DFT results

Ta36AuSi17C18 [P-6m2], (0001) face by r2SCAN -> workfunction 4.77 eV
GeS [P21/m] by r2SCAN+D4 -> heat of formation -0.27 eV per atom; vs measured: GeS (orthorhombic, Pnma): formation enthalpy = -69 kJ/mol, or -0.358 eV/atom
RbSm3Hf4Sb2Te2O24 [P-3] by r2SCAN -> B0 92 GPa
scheelite LaNbO4 by r2SCAN -> static dielectric constant ε0 16.8; vs measured: LaNbO4 (phase not stated): static permittivity = 19.3 (ceramic, sintered at 1250 C)
Sr3GaTe4 [R-3m], V(Te)^{×} defect, tellurium chemical potential at its upper limit by r2SCAN -> defect formation energy 2.82 eV
Y2O2Se [P-3m1], N(O) defect by r2SCAN+rVV10, against HSE06's band edges -> dopant acceptor level above the VBM 0.48 eV, depth of the defect's deepest level from the nearer band edge 0.48 eV
NaF2 [Pnnm] by HSE06 -> calculated band gap 4.29 eV
Y2ScS4 [I4/mmm] by r2SCAN -> heat of formation -2.27 eV per atom
Mg3Hf2Ta2N8 [C2/m], (100) face by r2SCAN -> specific surface energy 1.23 J m⁻²
GdAl7Nb8O32 [Pm] by r2SCAN -> ρ 4.54 g/cm³, energy above the convex hull of competing phases 52 meV atom⁻¹, E_coh per atom 6.65 eV per atom
ordered Mg0.5Cd0.5S [Pna21], (110) face by r2SCAN -> specific surface energy 0.52 J m⁻²
InSe [R-3m] by HSE06 with spin-orbit coupling -> calculated band gap 1.63 eV; vs measured: InSe (γ): band gap = 1.25 eV (direct, bulk)
MnFe3BAs2 [P42/m] by r2SCAN -> B0 115 GPa
YAg7Al6O14 [R-3] by r2SCAN -> average volume per atom 11.7 Å3/atom
Lu3YO6 [R-3], site: Y2 by an estimate of Ce³⁺'s light (r2SCAN+U ΔSCF and a learned potential's force constants) -> estimated Ce³⁺ Stokes shift 0.49 eV, estimated FWHM of each of the two Ce³⁺ emission bands at room temperature 304 meV
Cs2SnGeS4 [P-1] by r2SCAN+rVV10 -> average volume per atom 33.5 Å3/atom
NaTl2NbO4 [Pmn21] by HSE06 -> calculated smallest valence-to-conduction band separation at the same k-point 3.58 eV, bandgap calculated with spin–orbit coupling (SOC) 3.49 eV, ρ 5.36 g/cm³, energy above the convex hull of competing phases 3 meV atom⁻¹
Mg15BeO16 [F-43m], (311) face by r2SCAN (remark: perhaps lowered by a distortion) -> specific surface energy 0.80 J m⁻²
Ni2Sb [P4/nmm] by r2SCAN -> heat of formation -0.12 eV per atom
ScZrC2 [R-3m], (11-20) surface, slab: large by r2SCAN -> adsorption energy E_ads of F at the r2SCAN level -2.41 eV
TiCuAg2 [P4/nmm] by r2SCAN -> average volume per atom 15.8 Å3/atom
CaIrO3 [P21/c] by r2SCAN -> heat of formation -1.77 eV per atom
B33 ZrCo by r2SCAN -> magnetization M 0.00 μB per atom
ordered CdTe0.8Se0.2 [P3m1], (11-20) face by r2SCAN+rVV10 -> specific surface energy 0.33 J m⁻²